First-principles data

Task: estimate the DFT (LDA) result for Ruddlesden-Popper Sr$_{5}$Ti$_{4}$O$_{13}$ with 1 Sr replaced by Ca per 2 formula units (stress-free, space group P1, the ideal Ruddlesden-Popper cell's axes a ≤ b, single domain at 0 K and fixed strain) (remark: the same calculation in r2SCAN+rVV10 missed its lab check; functionals disagree over twofold along one direction; the cell is polar, so this may be a frozen ferroelectric's response).
Answer: mean static permittivity 150, static permittivity along a 230, static permittivity along b 172 and static permittivity along c 46.7

Q: What does r2SCAN+rVV10 give for a Cl atom (in Cl2Ga; bonded to Ga) of reacted GaCl3 (split into Cl2Ga (on Co and Si) and Cl (on Co and Si)) on CoSi$_{2}$(111) (bare, Si-Co-Si termination) (coverage 0.91 per nm²) (remark: other products may be lower)?
A: The bond length Cl-Ga is 2.11 Å and the height above the adsorbate-free surface's top heavy atom is 3.6 Å.

Q: What does DFT (r2SCAN) give for the point defect $\mathrm{Cu_{Si}}$ in sinoite (Si$_{2}$N$_{2}$O) (net spin 1 μB at charge -2 and 0 μB at charge -3) (remark: such barriers missed their lab check, and real ones can be far lower)?
A: The classical capture barrier from the configuration-coordinate curves (electron capture at charge -2) is 0.01 eV and the Marcus capture barrier (electron capture at charge -2) is 0.00 eV.

Q: What does optB88-vdW on rev-vdW-DF2 geometries give for an ordered monolayer of the phosphonic acid C11H25O3P (R-PO(OH)2 → RPO3H* + ½ H2, R = undecyl) on unfunctionalized NiAl(110) (3.46 molecules per nm², 2 per cell) (remark: not checked against measurements; noisy by about 0.05 eV)?
A: The work function of the uncoated surface is 4.90 eV.

Q: What does LAK on r2SCAN geometries give for an In atom (neighbours O at 2.09, 2.09 and 2.18 Å; H at 2.00 Å; nearest metal In at 2.98 Å; 1.88 Å from the defect) with the most spin in its sphere at an O vacancy holding one H (charge 0; as H on metal; the missing O was bonded to 4 In; nearest metals In at 1.9 Å, In at 2.0 Å, In at 2.5 Å, In at 2.9 Å and In at 4.1 Å) in amorphous multicomponent oxide with In, Ga and Zn cations in a mole ratio of 10:1:1 (remark: not checked against measurements; a learned potential made the glass; it may ionize in a larger cell; the isotropic part lacks core polarization; this form is never the stable one in HSE06)?
A: The isotropic ¹¹⁵In hyperfine coupling is 1823 MHz, the principal ¹¹⁵In hyperfine value (smallest in size) is 1740 MHz, the principal ¹¹⁵In hyperfine value (middle in size) is 1753 MHz and the principal ¹¹⁵In hyperfine value (largest in size) is 1977 MHz.

Q: What does hybrid DFT (HSE06) give for a missing oxygen atom near the interface of o-HfO$_{2}$(100) on a-Al$_{2}$O$_{3}$ (5.8 Å into the orthorhombic HfO2 from interface 2, at a site bonded to 3 Hf) (remark: one site in one model; this method missed its lab check)?
A: The vertical level above valence band of orthorhombic HfO2 (charge +1 to 0) is 5.15 eV, the relaxation energy after the vertical transition (charge +1 to 0) is 1.01 eV, the vertical level above valence band of orthorhombic HfO2 (charge 0 to +1) is 3.06 eV, the relaxation energy after the vertical transition (charge 0 to +1) is 1.08 eV and the mass-weighted displacement ΔQ between the charge states (+1/0) is 3.7 amu^½ Å.

Task: estimate the rev-vdW-DF2 result for the band of the rock of CH3 bonded to Ga (the higher in wavenumber of 2 such; one mode per cell) at the reacting site after the step GaMe3 → GaMe2* + Me* on bare Ru(0001) (1.0 nm² cell) (remark: not checked against measurements; the product may have lower forms).
Answer: infrared intensity (per cell, field normal to the surface) 26 km/mol

Q: What does r2SCAN with half a core hole give for an O atom (neighbours Ga at 1.90 Å (which has 4 O), Ga at 1.94 Å (4 O), Ga at 2.03 Å (6 O), In at 2.38 Å (6 O); 3.9 Å from the defect) at an O vacancy (charge +2; the missing O was bonded to 3 Ga; nearest metals Ga at 2.2 Å, Ga at 2.2 Å, Ga at 2.8 Å, Ga at 2.9 Å and Ga at 3.5 Å) in amorphous InGaO_x (In/Ga = 1/1) (1 eV broadening, energy scale calibrated to ZnO's measured peak) (remark: such values missed their lab check; a learned potential made the glass)?
A: The onset of the O K-edge absorption (where the cross-section reaches 0.25 Mb) is 532.97 eV, the centroid of the O K-edge absorption (over 528 to 548 eV) is 538.95 eV, the peak energy of the O K-edge absorption (1st of 2 peaks) is 535.3 eV and the peak energy of the O K-edge absorption (2nd of 2 peaks) is 539.1 eV.

Q: What does rev-vdW-DF2 give for the reaction 1/8 [Al(N(CH3)2)3]2(g) + Cu(P(CH3)3)Cp(g) + 1/4 H2(g) → Cu(s) + 1/4 Al(N(CH3)2)2Cp(g) + 3/4 CpH(g) + P(CH3)3(g) + 1/4 CH3NCH2(g) (remark: this method missed its lab check, putting depositions too far uphill)?
A: The electronic reaction energy is 0.22 eV, the reaction free energy with each gas at 1 bar (200 °C) is -0.45 eV, the reaction free energy with each gas at 1 bar (300 °C) is -0.58 eV and the reaction free energy with each gas at 1 bar (400 °C) is -0.70 eV.

Q: What does PBEsol on r2SCAN geometries give for the point defect $\mathrm{La_{Al}}$ in intermetallic ScAl (space group Pm-3m, no. 221) (remark: not checked against measurements; may not be converged with the cell's size)?
A: The solution energy (against bulk La and bulk Al) is 2.60 eV.

Task: estimate the DFT (LDA) result for Mg-substituted BeO in the layered hexagonal phase, kept flat, with Mg at 25% cation-site occupancy (stress-free, one quasi-random Be36Mg12O48 cell) (remark: not checked against measurements).
Answer: lattice constant a 2.869 Å and lattice constant c 4.487 Å

Task: estimate the rev-vdW-DF2 result for an ordered monolayer of the thiol C12H23F3S (R-SH → RS* + H*, R = 12,12,12-trifluorododecyl, H* on a surface anion) on unfunctionalized GaN(10-10) (4.06 molecules per nm², 2 per cell) (remark: this kind of calculation missed its lab check; such changes were mostly too negative).
Answer: change in work function on coating (the step in the vacuum level, with no band bending) 0.73 eV